{"compound": "gaseous Ta(NH2)2", "system": "name: diamidotantalum", "method": "ωB97M-V//ωB97X-D3(BJ)", "contribution of tantalum 6s atomic orbitals to the molecular orbital that loses an electron on vertical ionization [%]": 60, "contribution of tantalum 5d atomic orbitals to the molecular orbital that loses an electron on vertical ionization [%]": 34, "RMS radius of the orbital vacated by vertical ionization [Å]": 1.8}